Q: What does HSE06 on r2SCAN+rVV10 geometries give for an unsupported (001) nanosheet comprising 6 cationic layers of orthorhombic Pca21-Hf0.5Zr0.5O2 (polar c axis, alternating Hf and Zr planes, 4 H2O adsorbed on each surface per 26 Å² cell, surfaces labeled by the as-cut polarization) (remark: not checked against measurements)?
A: The energy of the crystal that it was cut from relative to the bulk monoclinic (P21/c) phase is 67.1 meV per cation.

Task: estimate the LDA on r2SCAN+rVV10 geometries result for a freestanding (001)-oriented tetragonal HfO2 (P42/nmc) thin film with a thickness of 6 cation layers ((a, b, c) = (3.6, 3.6, 5.2) Å for indexing, 2:1 F-for-O exchange on both faces, 2 O replaced per face per 25 Å² cell) (remark: not checked against measurements).
Answer: energy of the crystal that it was cut from relative to the bulk monoclinic (P21/c) phase 114.6 meV per cation

Q: What does r2SCAN on r2SCAN+rVV10 geometries give for an unsupported (111) nanosheet comprising 8 cationic layers of orthorhombic Pca21-ZrO2 (polar c axis, coverage of 4 H2O per 46 Å² on each face) (remark: not checked against measurements)?
A: The energy of the crystal that it was cut from relative to the bulk monoclinic (P21/c) phase is 50.0 meV per cation.